Calculated properties

beta-chromium(III) phosphate | r2SCAN+U | occupation n_3d per Cr atom: 4.0 | Cr 3d-band center vs. VBM (occupied states): -2.52 eV | occupation n_3p per P atom: 1.0 | P 3p-band center vs. VBM (occupied states): -5.97 eV | occupation n_2p per O atom: 5.0 | O 2p-band center vs. VBM (occupied states): -3.79 eV
Mg6Ni2Ag in Immm | r2SCAN | occupation n_3d per Ni atom: 9.2 | occupied Ni 3d band centre relative to E_F: -1.70 eV | occupation n_4d per Ag atom: 9.9 | occupied Ag 4d band centre relative to E_F: -5.43 eV
V2Rh3Pd3 in Pmmm, No. 47 | r2SCAN | occupation n_3d per V atom: 3.7 | occupied V 3d band centre relative to E_F: -2.24 eV | occupation n_4d per Rh atom: 8.2 | occupied Rh 4d band centre relative to E_F: -2.90 eV | occupation n_4d per Pd atom: 9.2 | occupied Pd 4d band centre relative to E_F: -3.60 eV
Bi4Nb2O11 in P-1, No. 2 | r2SCAN | occupation n_6s per Bi atom: 1.8 | Bi 6s-band center vs. VBM (occupied states): -8.14 eV | occupation n_6p per Bi atom: 1.3 | Bi 6p-band center vs. VBM (occupied states): -3.69 eV | occupation n_4d per Nb atom: 2.5 | Nb 4d-band center vs. VBM (occupied states): -3.92 eV